Simulation summary

DFT-LDA gives CoCu3Sn6 (space group P2_1/c) (remark: doubtful: it includes the strain energy of another functional's geometry) a heat of formation of 0.00 eV atom⁻¹.
DFT-LDA gives Y2PTe (space group R3m) (remark: doubtful: it includes the strain energy of another functional's geometry) a heat of formation of -1.61 eV atom⁻¹.
r2SCAN meta-GGA predicts that BaAs2P (space group C2/m) has a heat of formation of -0.80 eV atom⁻¹.
DFT (PBEsol) predicts that corundum-type indium(III) oxide has a heat of formation of -1.66 eV atom⁻¹. Experimentally, it has a formation enthalpy of -925.92 kJ/mol (α, 298 K).
PET-OMat-S (machine-learned potential) gives Pb2CdSSe2 (space group I4mm) a heat of formation of -0.51 eV atom⁻¹.
DFT (PBEsol) predicts that Ta2Nb2CN (space group P3m1) has a heat of formation of -0.79 eV atom⁻¹.
HSE06 hybrid DFT gives CoCu2Al8 (space group C2/m) (remark: doubtful: it includes the strain energy of another functional's geometry) a heat of formation of -0.12 eV atom⁻¹.
r²SCAN+rVV10 gives BaSrTl2I6 (space group R3) (remark: doubtful: it includes the strain energy of another functional's geometry) a heat of formation of -1.67 eV atom⁻¹.
r²SCAN+D4 predicts that RaZnPF (space group P4/nmm) has a heat of formation of -2.04 eV atom⁻¹.
DFT (PBEsol) gives Ba2Ge6Te7Se (space group Cm) a heat of formation of -0.46 eV atom⁻¹.
DFT (PBEsol) predicts that BaCaAg2Zn2 (space group P-3m1) has a heat of formation of -0.25 eV atom⁻¹.
PET-OMat-S (machine-learned potential) gives CsKNaP (space group P-3m1) (remark: doubtful: it relaxed to a cell whose proportions differ from the given one's by over 8%) a heat of formation of -0.27 eV atom⁻¹.
DFT (PBEsol) gives YScCu2O2TeSe (space group Imm2) a heat of formation of -1.87 eV atom⁻¹.
HSE06+D3(BJ) gives a sheet of InSbO3 (space group R-3) (1 layer) (remark: doubtful: it includes the strain energy of another functional's geometry) a heat of formation of -1.41 eV atom⁻¹.
r2SCAN meta-GGA predicts that MgSc6Cu5 (space group Cmmm) has a heat of formation of -0.22 eV atom⁻¹.
rMS-RPBEl predicts that Ru4Ir5 (space group I4/mmm) (remark: doubtful: it includes the strain energy of another functional's geometry) has a heat of formation of -0.03 eV atom⁻¹.